Computed values

We ran TASK on an interstitial H atom near the interface of Al2O3 with GaN(0001) (interface 2: Al2O3 on the (000-1) N-terminated face of GaN, site 5.1 Å into the GaN, bonded to 1 N at q = +1, to 3 Ga at q = -1) (remark: one site in one model; a metastable level in HSE06; the same calculation in HSE06 missed its lab check) and found that its defect transition level (0/-1) above E_V of GaN is 1.40 eV.
When interstitial H near the SiO2/GaN interfaces on both polar faces (in amorphous SiO2, 0.1 Å from interface 2 with N-face GaN(000-1), bonded to 1 N in charge state +1 and to 1 Si in charge state -1) is calculated with HSE06 (remark: one site in one model; a metastable level; the H stays a proton, with its electrons on the stack's own atoms; this method missed its lab check), the defect transition level (0/-1) above E_V of GaN is 2.75 eV, the (0/-1) charge transition level below the CBM of GaN is 0.46 eV, the E_t − E_v (0/-1), a-SiO2 is 3.80 eV and the E_CBM(a-SiO2) − ε(0/-1) is 3.67 eV.